{"compound": "Ga7AlTe3Se5", "space_group": "P3m1", "method": "r2SCAN", "CBM effective mass [m₀]": 0.53}
{"compound": "Ge4RuP4", "space_group": "P1, no. 1", "system": "-2.25% [100] uniaxial strain, lateral dimensions fixed", "method": "MACE-MPA-0+D3(BJ) (machine-learned potential)", "strain energy per atom [meV atom⁻¹]": 4.578, "σ_uniaxial (tensile > 0) [GPa]": -3.708}